[r²SCAN+U shifted to the HSE06 gap] Ag3CrF6 in R-3c, No. 167: threshold energy for direct absorption of 1 per micrometer = 4.32 eV, computed absorption onset relative to the band gap = 0.77 eV, threshold energy for direct absorption of 10 per micrometer = 5.48 eV, direct absorption coefficient at 589 nm = 0.00 per μm, maximum theoretical PV efficiency for a 0.5-micrometer-thick absorber (direct absorption only) = 0.1 %
[r²SCAN+rVV10 shifted to the HSE06 gap] C8H14N2O7S2 in P2/c, No. 13: threshold energy for direct absorption of 1 per micrometer = 4.92 eV, computed absorption onset relative to the band gap = 0.00 eV, threshold energy for direct absorption of 10 per micrometer = 4.93 eV, direct absorption coefficient at 589 nm = 0.00 per μm, maximum theoretical PV efficiency for a 0.5-micrometer-thick absorber (direct absorption only) = 0.0 %